1. Si$_{3}$C (Imm2, No. 44): GFN1-xTB (tight binding) bulk modulus K 130 GPa
2. InAlO$_{3}$ (Cm, No. 8): SevenNet-0 (machine-learned potential) bulk modulus K 96 GPa